DFT results

Task: estimate the MACE-MPA-0 (machine-learned potential) result for Co2FePt3 (Cm, no. 8) (remark: doubtful).
Answer: Hill-averaged shear modulus GH 77.16 GPa, polycrystalline Young's modulus (Hill) 206.4 GPa, stiffness matrix element C11 357.4 GPa, stiffness matrix element C12 166.4 GPa, stiffness matrix element C13 136.9 GPa and stiffness matrix element C33 317.5 GPa

Q: What does PET-OMAD-S (machine-learned potential) give for Br2ClHRb4 (P2/m, no. 10)?
A: The Hill-averaged shear modulus GH is 7.12 GPa, the polycrystalline Young's modulus (Hill) is 18.13 GPa, the Hill-averaged Poisson ratio is 0.274, the speed of sound (longitudinal, polycrystalline) is 2.705 km s⁻¹, the transverse acoustic velocity vT in polycrystalline form is 1.509 km s⁻¹ and the Debye temperature from elastic wave velocities is 151.9 K.

Q: What does SevenNet-l3i5 (machine-learned potential) give for CoMn3 (P63/mmc, no. 194) (at 2 GPa)?
A: The Hill-averaged shear modulus GH is 102.4 GPa, the polycrystalline Young's modulus (Hill) is 280.0 GPa, the stiffness matrix element C11 is 521.0 GPa, the stiffness matrix element C12 is 319.6 GPa, the stiffness matrix element C13 is 244.0 GPa and the stiffness matrix element C33 is 526.0 GPa.

Q: What does PET-OMat-S (machine-learned potential) give for AlPd5 (Cmmm, no. 65)?
A: The Hill-averaged shear modulus GH is 46.16 GPa, the polycrystalline Young's modulus (Hill) is 126.5 GPa, the Hill-averaged Poisson ratio is 0.370, the speed of sound (longitudinal, polycrystalline) is 4.664 km s⁻¹, the transverse acoustic velocity vT in polycrystalline form is 2.116 km s⁻¹ and the Debye temperature from elastic wave velocities is 287.9 K.

Task: estimate the DFT (PBEsol) result for Mg3Se5TeZn3 (P3m1, no. 156).
Answer: Hill-averaged shear modulus GH 18.80 GPa, polycrystalline Young's modulus (Hill) 50.39 GPa, stiffness matrix element C11 79.44 GPa, stiffness matrix element C12 41.60 GPa and stiffness matrix element C13 34.87 GPa

Q: What does SevenNet-0 (machine-learned potential) give for Ba2Fe3O5 (Immm, no. 71)?
A: The Hill-averaged shear modulus GH is 32.53 GPa, the polycrystalline Young's modulus (Hill) is 87.50 GPa, the Hill-averaged Poisson ratio is 0.345, the speed of sound (longitudinal, polycrystalline) is 4.897 km s⁻¹, the transverse acoustic velocity vT in polycrystalline form is 2.383 km s⁻¹ and the Debye temperature from elastic wave velocities is 322.2 K.

Q: What does PET-MAD-S 1.6 (machine-learned potential) give for AlNb2Sn3 (Fdd2, no. 43)?
A: The Hill-averaged shear modulus GH is 40.88 GPa, the polycrystalline Young's modulus (Hill) is 105.9 GPa, the Hill-averaged Poisson ratio is 0.295, the speed of sound (longitudinal, polycrystalline) is 4.411 km s⁻¹, the transverse acoustic velocity vT in polycrystalline form is 2.377 km s⁻¹ and the Debye temperature from elastic wave velocities is 283.0 K.

Task: estimate the CHGNet 0.3.0 (machine-learned potential) result for Ba2Fe2H2OSe2 (I4/mmm, no. 139).
Answer: Hill-averaged shear modulus GH 17.96 GPa, polycrystalline Young's modulus (Hill) 48.11 GPa, stiffness matrix element C11 95.05 GPa, stiffness matrix element C12 57.72 GPa, stiffness matrix element C13 38.09 GPa and stiffness matrix element C33 45.10 GPa

Task: estimate the MACE-MPA-0+D3(BJ) (machine-learned potential) result for CaLu2O6Zr (R3, no. 146).
Answer: Hill-averaged shear modulus GH 67.30 GPa, polycrystalline Young's modulus (Hill) 175.1 GPa, stiffness matrix element C11 261.5 GPa, stiffness matrix element C12 129.2 GPa, stiffness matrix element C13 90.96 GPa and stiffness matrix element C33 196.9 GPa

Q: What does PET-OMat-S (machine-learned potential) give for Sr2Pt3LiSb4 (P-4m2)?
A: The Hill-averaged shear modulus GH is 16.70 GPa, the polycrystalline Young's modulus (Hill) is 46.46 GPa, the stiffness matrix element C11 is 97.37 GPa, the stiffness matrix element C12 is 48.61 GPa, the stiffness matrix element C13 is 61.79 GPa and the stiffness matrix element C33 is 106.7 GPa.

Q: What does PET-OMat-S (machine-learned potential) give for Ba3AsClBr2 (P4/mmm) (on the lattice of Sr3AsClBr2)?
A: The Hill-averaged shear modulus GH is 19.21 GPa, the polycrystalline Young's modulus (Hill) is 51.56 GPa, the stiffness matrix element C11 is 137.4 GPa, the stiffness matrix element C12 is 14.10 GPa, the stiffness matrix element C13 is 13.37 GPa and the stiffness matrix element C33 is 132.9 GPa.

Task: estimate the MACE-MPA-0 (machine-learned potential) result for LiLuNiSi (F-43m).
Answer: Hill-averaged shear modulus GH 71.67 GPa, polycrystalline Young's modulus (Hill) 179.2 GPa, stiffness matrix element C11 201.7 GPa, stiffness matrix element C12 78.60 GPa, stiffness matrix element C44 79.34 GPa and Hill-averaged Poisson ratio 0.250